TiMnH4 (P4/mmm, No. 123); DFT-r2SCAN; swelling with the H, against the emptied crystal: 48.7 %; mean binding energy of the H: 0.37 eV; energy above rivals with all the H removed: -21 meV per atom; size of the swelling with its H: 48.66 %
Sr2CuZn3 (Imm2, No. 44); DFT-r2SCAN; net moment: 0.0 μB per atom